{"formula": "Hg3Zn3S5Se", "sg": "P3m1", "case": "In incorporated on the Zn sublattice (site 3 of 3), 1 of 9 replaced", "xc": "GGA-PBEsol", "lattice constant a [Å]": 4.017, "lattice constant c [Å]": 19.99, "mean distance from the doped site to its 4 nearest neighbours [Å]": 2.596, "change in volume per atom [%]": 2.388}